Task: estimate the r2SCAN with half a core hole result for an O atom (neighbours Ga at 1.92 Å (which has 4 O), Ga at 1.96 Å (4 O), Ga at 1.97 Å (4 O), In at 2.45 Å (6 O); 2.22 Å from the defect) at an O vacancy (charge +2; the missing O was bonded to 1 In and 2 Ga; nearest metals Ga at 1.9 Å, Ga at 2.1 Å, In at 2.1 Å, In at 3.3 Å and Ga at 3.5 Å) in amorphous In-Ga-Zn-O (In:Ga:Zn = 3:2:1) (1 eV broadening applied, energy calibrant: measured ZnO peak) (remark: such values missed their lab check; a learned potential made the glass; includes a lasting rearrangement of the glass).
Answer: onset of the O K-edge absorption (where the cross-section reaches 0.25 Mb) 532.62 eV, centroid of the O K-edge absorption (over 528 to 548 eV) 538.92 eV, peak energy of the O K-edge absorption (1st of 4 peaks) 534.8 eV, peak energy of the O K-edge absorption (2nd of 4 peaks) 536.7 eV, peak energy of the O K-edge absorption (3rd of 4 peaks) 543.0 eV and peak energy of the O K-edge absorption (4th of 4 peaks) 545.5 eV

Task: estimate the r2SCAN with half a core hole result for an O atom (neighbours Ga at 1.90 Å (which has 5 O), Zn at 1.99 Å (4 O), Zn at 2.08 Å (5 O), In at 2.48 Å (6 O)) in amorphous In-Ga-Zn oxide (In:Ga:Zn = 3:1:2) (defect-free, quenched sample 5, 1 eV broadening, energy scale calibrated to ZnO's measured peak) (remark: such values missed their lab check; a learned potential made the glass).
Answer: onset of the O K-edge absorption (where the cross-section reaches 0.25 Mb) 532.19 eV, centroid of the O K-edge absorption (over 528 to 548 eV) 538.84 eV, peak energy of the O K-edge absorption (1st of 2 peaks) 534.9 eV and peak energy of the O K-edge absorption (2nd of 2 peaks) 538.8 eV

Q: What does r2SCAN with a full core hole give for an O atom (of a hydroxyl; neighbours Ga at 1.91 Å (which has 5 O), Zn at 1.93 Å (4 O); H at 0.984 Å; 0.98 Å from the defect) at interstitial H (charge +1; as a hydroxyl; nearest metals Ga at 2.4 Å, Ga at 2.5 Å, Zn at 2.5 Å, Ga at 2.6 Å and Ga at 3.4 Å) in amorphous Ga-Zn oxide (Ga:Zn = 2:1) (1 eV broadening, energy scale calibrated to ZnO's measured peak) (remark: such values missed their lab check; a learned potential made the glass; includes a lasting rearrangement of the glass)?
A: The onset of the O K-edge absorption (where the cross-section reaches 0.25 Mb) is 533.85 eV, the centroid of the O K-edge absorption (over 528 to 548 eV) is 539.96 eV, the peak energy of the O K-edge absorption (1st of 4 peaks) is 537.2 eV, the peak energy of the O K-edge absorption (2nd of 4 peaks) is 540.4 eV, the peak energy of the O K-edge absorption (3rd of 4 peaks) is 542.7 eV and the peak energy of the O K-edge absorption (4th of 4 peaks) is 546.6 eV.

Task: estimate the r2SCAN with half a core hole result for an O atom (neighbours Zn at 1.95 Å (which has 4 O), Zn at 1.99 Å (4 O), Zn at 2.08 Å (4 O), In at 2.27 Å (6 O)) in amorphous In-Ga-Zn-O (In:Ga:Zn = 2:1:3) (quenched sample no. 1, free of defects, convolved with a 1 eV broadening function, energies calibrated on the observed peak of ZnO) (remark: such values missed their lab check; a learned potential made the glass).
Answer: onset of the O K-edge absorption (where the cross-section reaches 0.25 Mb) 531.51 eV, centroid of the O K-edge absorption (over 528 to 548 eV) 538.50 eV, peak energy of the O K-edge absorption (1st of 3 peaks) 533.3 eV, peak energy of the O K-edge absorption (2nd of 3 peaks) 536.9 eV and peak energy of the O K-edge absorption (3rd of 3 peaks) 540.4 eV

Task: estimate the r2SCAN with half a core hole result for the O atom (of those within 4 Å) whose 1s level changes most at an O vacancy (charge 0) in amorphous In-Ga-Zn-O (In:Ga:Zn = 1:4:1) (remark: such values missed their lab check; a learned potential made the glass; some sites may ionize in a larger cell; some sites include a lasting rearrangement of the glass).
Answer: onset of the O K-edge absorption (where the cross-section reaches 0.25 Mb, with 1 eV broadening, calibrated to ZnO's measured peak, mean over 32 sites) 532.08 eV, onset of the O K-edge absorption (where the cross-section reaches 0.25 Mb, with 1 eV broadening, calibrated to ZnO's measured peak, lowest of 32 sites) 531.16 eV, onset of the O K-edge absorption (where the cross-section reaches 0.25 Mb, with 1 eV broadening, calibrated to ZnO's measured peak, highest of 32 sites) 533.36 eV, scatter (1σ) of the onset of the O K-edge absorption (over 32 sites) 0.53 eV, onset of the O K-edge absorption (where the cross-section reaches 0.25 Mb, with 1 eV broadening, calibrated to ZnO's measured peak, mean over the 8 sites where it's bonded to 3 Ga) 532.66 eV and onset of the O K-edge absorption (where the cross-section reaches 0.25 Mb, with 1 eV broadening, calibrated to ZnO's measured peak, mean over the 8 sites where it's bonded to 1 In and 2 Ga) 532.01 eV

Task: estimate the LAK with a full core hole on r2SCAN geometries result for an O atom (neighbours Zn at 1.92 Å (which has 5 O), Zn at 1.93 Å (4 O), Zn at 1.95 Å (4 O), Zn at 2.06 Å (5 O)) in amorphous InZnO_x (In/Zn = 1/5) (quenched sample no. 1, free of defects, convolved with a 1 eV broadening function, energies calibrated on the observed peak of ZnO) (remark: such values missed their lab check; a learned potential made the glass).
Answer: onset of the O K-edge absorption (where the cross-section reaches 0.25 Mb) 532.44 eV, centroid of the O K-edge absorption (over 528 to 548 eV) 538.74 eV, peak energy of the O K-edge absorption (1st of 2 peaks) 535.8 eV and peak energy of the O K-edge absorption (2nd of 2 peaks) 538.7 eV

Task: estimate the r2SCAN with half a core hole result for an O atom (of a hydroxyl; neighbours Ga at 1.84 Å (which has 4 O), Ga at 1.95 Å (5 O); H at 0.977 Å; 0.98 Å from the defect) at interstitial H (charge +1; as a hydroxyl; nearest metals Ga at 2.4 Å, Ga at 2.4 Å, Ga at 2.8 Å, Zn at 2.9 Å and Ga at 3.0 Å) in amorphous GaZnO_x (Ga/Zn = 5/1) (1 eV broadening applied, energy calibrant: measured ZnO peak) (remark: such values missed their lab check; a learned potential made the glass).
Answer: onset of the O K-edge absorption (where the cross-section reaches 0.25 Mb) 534.79 eV, centroid of the O K-edge absorption (over 528 to 548 eV) 540.73 eV, peak energy of the O K-edge absorption (1st of 3 peaks) 539.0 eV, peak energy of the O K-edge absorption (2nd of 3 peaks) 542.5 eV and peak energy of the O K-edge absorption (3rd of 3 peaks) 547.0 eV

Q: What does LAK with a full core hole on r2SCAN geometries give for an O atom (neighbours In at 2.14 Å (which has 5 O), In at 2.18 Å (6 O), In at 2.18 Å (6 O), In at 2.37 Å (6 O); 3.35 Å from the defect) at an O vacancy (charge +2; the missing O was bonded to 2 In and 1 Zn; nearest metals Zn at 2.1 Å, In at 2.5 Å, In at 2.5 Å, Zn at 2.6 Å and In at 3.4 Å) in amorphous InZnO_x (In/Zn = 5/1) (1 eV broadening applied, energy calibrant: measured ZnO peak) (remark: such values missed their lab check; a learned potential made the glass)?
A: The onset of the O K-edge absorption (where the cross-section reaches 0.25 Mb) is 531.42 eV, the centroid of the O K-edge absorption (over 528 to 548 eV) is 538.23 eV, the peak energy of the O K-edge absorption (1st of 3 peaks) is 532.9 eV, the peak energy of the O K-edge absorption (2nd of 3 peaks) is 537.0 eV and the peak energy of the O K-edge absorption (3rd of 3 peaks) is 546.1 eV.

Q: What does r2SCAN with a full core hole give for an O atom (neighbours Ga at 1.81 Å (which has 5 O), Ga at 1.84 Å (4 O), Ga at 2.31 Å (6 O)) in amorphous In-Ga oxide (In:Ga = 1:5) (defect-free, quenched sample 2, 1 eV broadening, energy scale calibrated to ZnO's measured peak) (remark: such values missed their lab check; a learned potential made the glass)?
A: The onset of the O K-edge absorption (where the cross-section reaches 0.25 Mb) is 531.83 eV, the centroid of the O K-edge absorption (over 528 to 548 eV) is 538.65 eV, the peak energy of the O K-edge absorption (1st of 2 peaks) is 536.1 eV and the peak energy of the O K-edge absorption (2nd of 2 peaks) is 537.6 eV.

Q: What does r2SCAN with a full core hole give for an O atom (neighbours Ga at 1.81 Å (which has 4 O), Zn at 1.93 Å (4 O), Zn at 1.93 Å (4 O)) in InGaZnO4 in a low-density amorphous state at 5.53 g/cm³ (quenched sample no. 8, free of defects, convolved with a 1 eV broadening function, energies calibrated on the observed peak of ZnO) (remark: such values missed their lab check; a learned potential made the glass)?
A: The onset of the O K-edge absorption (where the cross-section reaches 0.25 Mb) is 532.24 eV, the centroid of the O K-edge absorption (over 528 to 548 eV) is 538.46 eV and the peak energy of the O K-edge absorption (the only peak) is 537.3 eV.

Task: estimate the r2SCAN with a full core hole result for an O atom (neighbours Ga at 1.84 Å (which has 4 O), Ga at 1.84 Å (4 O), Zn at 1.99 Å (4 O)) in amorphous In-Ga-Zn-O (In:Ga:Zn = 1:3:2) (quenched sample no. 8, free of defects, convolved with a 1 eV broadening function, energies calibrated on the observed peak of ZnO) (remark: such values missed their lab check; a learned potential made the glass).
Answer: onset of the O K-edge absorption (where the cross-section reaches 0.25 Mb) 532.61 eV, centroid of the O K-edge absorption (over 528 to 548 eV) 538.80 eV, peak energy of the O K-edge absorption (1st of 2 peaks) 534.6 eV and peak energy of the O K-edge absorption (2nd of 2 peaks) 537.9 eV

Task: estimate the LAK with a full core hole on r2SCAN geometries result for an O atom (neighbours Ga at 1.86 Å (which has 4 O), Ga at 1.87 Å (4 O), Ga at 1.90 Å (4 O)) in amorphous form of Ga2O3 (quenched sample no. 7, free of defects, convolved with a 1 eV broadening function, energies calibrated on the observed peak of ZnO) (remark: such values missed their lab check; a learned potential made the glass).
Answer: onset of the O K-edge absorption (where the cross-section reaches 0.25 Mb) 533.29 eV, centroid of the O K-edge absorption (over 528 to 548 eV) 538.84 eV, peak energy of the O K-edge absorption (1st of 3 peaks) 535.0 eV, peak energy of the O K-edge absorption (2nd of 3 peaks) 537.0 eV and peak energy of the O K-edge absorption (3rd of 3 peaks) 546.8 eV